the NV defect (q = −1) in 3C-SiC with strain components of +1%, +1% and 0% and isotopic fractions of 2.4% carbon-13 and 1.05% silicon-29 was studied in r2SCAN hyperfine tensors, where its nuclear spin memories per defect equals 0.478.

Within PBE saddles and defect formation energies, linear in coverage, 25 nm-grained silver with Σ5(310) coincidence site lattice boundaries and an addition of 0.15% indium is found to have an activation energy for Ag diffusion at the annealed coverage of 0.352 eV.

TiPtAl3 [I4/mmm] was studied in r²SCAN, where its net magnetic moment μ equals 0.00 Bohr magnetons per atom.

Within PBEsol, harmonic, TiNbMoB6 [P-6m2, no. 187] is found to have a lowest zone-centre optic phonon wavenumber calculated with PBEsol (negative when imaginary) of 201 cm⁻¹, an ω_max(Γ) (PBEsol, no NAC) of 903 cm⁻¹, a PBEsol frequency of the softest cell-doubling mode (negative values denote imaginary modes) of -134 cm⁻¹, a most negative phonon frequency (PBEsol, 0 if no imaginary modes) of -134 cm⁻¹ and an upper edge of the PBEsol phonon spectrum of 903 cm⁻¹.